DFT results

According to PBEsol, randomly distributed substitutional Cu on Ni sites in AlNi [Pm-3m] (defect-to-lattice-site ratio 6.1:100, corresponding to 12% of the nickel positions) has a shortest Cu–Cu distance of 2.84 Å, a closest Cu···Ni contact of 2.82 Å, a closest Cu···Al contact of 2.48 Å, a shortest Ni–Ni distance of 2.82 Å, a closest Ni···Al contact of 2.44 Å and a shortest Al–Al distance of 2.79 Å.